DFT results

DFT-HSE06 predicts that Zr₃Co₂In₃ [P31m, #157] has a near-Fermi-level density of states (DOS, window half-width ≈ 0.4 eV) of 0.362 states/eV per atom.

MACE-MPA-0 (machine-learned potential) predicts that a neutral V_Cu center in ZrCu₄Zn [F4̄3m, #216] (24-atom cell, from the pure elements) has an E_f of 0.86 eV.

DFT-PBEsol predicts that the (100) facet of LaBi₂Sb₂ [Cmcm, #63] (6.7 Å film) has a near-Fermi-level density of states (DOS, window half-width ≈ 0.2 eV) of 0.440 states/eV per atom.

DFT-HSE06 gives Cd₃S₂Te [P6₃mc, #186] a lattice parameter a of 4.320 Å, a cell parameter along the c axis of 21.19 Å, a density of 5.128 g/cm3, an average nearest-neighbor distance of 2.593 Å and a closest atom–atom distance of 2.541 Å.